Ta4Nb2Zr2SiGe3 [#107]
functional: AM05
remark: doubtful: it includes the strain energy of another functional's geometry
formation energy referenced to the P4mm phases of ZrNbTa2Ge2 and ZrNbTa2Si2: -3.311 meV/atom